Simulation summary

compound & space group & method & formation energy from the elements [eV/atom] \\
\hline
Cs2Zn3S4 & No. 21 & DFT (PBE) & -0.9 \\
Na2MgIn2S5 & R3m & DFT (r2SCAN) & -1.2 \\
MgBeTe2 & No. 33 & DFT (r2SCAN) & -0.7 \\
ThGeN3 & No. 14 & DFT (r2SCAN) & -0.8 \\
Co3H & No. 71 & DFT (r2SCAN) & 0.1 \\
Yb4ScAlSi4 & No. 83 & DFT (r2SCAN) & -0.7 \\
AgScHf2O6 & P2/m & DFT (r2SCAN) & -3.1 \\
SrZn(CO3)2 & No. 148 & hybrid DFT (HSE06) & -1.9 \\
PbPtS & P213 & HSE06+D3 & -0.5 \\
ZrCoSi & No. 129 & DFT (r2SCAN) & -0.8 \\
ReB & No. 187 & DFT (PBE) & -0.3 \\
ThBC & No. 141 & DFT (r2SCAN) & -0.5 \\